Simulation summary

With r²SCAN+D4, we obtain for the hexagonal AlCu (112̄0) surface (space group P6̄m2, #187) (8.3-Å-thick slab) (remark: doubtful: it includes the strain energy of another functional's geometry) a specific surface energy of 1.5 J/m2.

With PBE, we obtain for the (110) surface of Si3C2Ge (space group C2221) (4.5 Å film) (remark: doubtful: it includes the strain energy of another functional's geometry) a specific surface energy of 1.2 J/m2.

With PBEsol, we obtain for the MgZn2-type BaMg₂ (101̄0) surface (11.4-Å-thick slab) a specific surface energy of 0.5 J/m2.

With PBE, we obtain for the wurtzite magnesium oxide (101̄0) surface (space group P6₃mc, #186) (14.3-Å-thick slab) (remark: doubtful: it includes the strain energy of another functional's geometry) a specific surface energy of 1.4 J/m2. Experiment gives MgO (Fm-3m) a mean surface energy of 1 J/m² (298 K, in vacuum or inert gas).